Simulation summary

| formula | symmetry | case | theory | remark | result |
|---|---|---|---|---|---|
| Be₂Cd₂SeTe₃ | Amm2 | - | PBEsol | doubtful | mean high-frequency relative permittivity 8.111; lattice thermal conductivity at 300 K, averaged over x, y and z 6.811 W/(m K); κl,avg (300 K, no isotope scattering) 7.045 W/(m K); static refractive index n(0) averaged over directions 2.848 |
| GaAlB2N4 | R3m | at 6 GPa | AM05 | - | calculated direct band gap 3.833 eV |
| AgAl intermetallic | P2/m | - | HSE06 | - | N(E) within ~0.2 eV of EF 0.265 states/eV per atom |
| diiron silicide | P3̄m1 | +1.5% shear, axes [0001] and [112̄0] | HSE06 | - | N(E) within ~0.2 eV of EF 0.362 states/eV per atom; DOS spin polarization near EF -42.51 %; maximum site-projected spin moment 3.093 μ_B |
| half-Heusler ScPdSb | - | ε_biax = +1% in the (001) plane | LDA | - | average volume per atom 20.3 Å³/atom |
| Ag₂GeTe₃ | Cmc2₁ | - | PBEsol | doubtful: differences from other cells or methods may come from unequal k-meshes, smearings or other settings | lattice thermal conductivity at 300 K, averaged over x, y and z 0.887 W/(m K); κl,avg (300 K, no isotope scattering) 0.891 W/(m K) |
| ScIrGa₂ intermetallic | Cmcm | - | r²SCAN+SOC | - | average volume per atom 16.7 Å³/atom |
| Y₄Ir₂AgAuC₂ | I4/mmm | - | r²SCAN | - | E_form -0.75 eV atom⁻¹ |
| sodium beryllium arsenide (NaBe₄As₃) | R3̄m | - | PBEsol | without LO-TO splitting | top zone-centre optical mode 618 cm-1 |
| Ag₅Cu intermetallic | Pmmm | - | LDA | - | N(E) within ~0.2 eV of EF 0.253 states/eV per atom |
| yttrium scandium aluminum nitride (YSc₂AlN₄) | R3̄m | (101̄0) biaxial strain, ε∥ = +1.6%, ε⊥ = 0 | PBEsol | - | lowest zone-center optical phonon frequency (negative if imaginary) 124.7 cm-1 |
| burnt lime | P6₃/mmc | ε_biax = +1.5% in the (0001) plane | PET-MAD-S 1.6 (machine-learned potential) | - | strain energy 5.034 meV per atom; average of the two in-plane principal stresses (tension taken as positive) 3.828 GPa |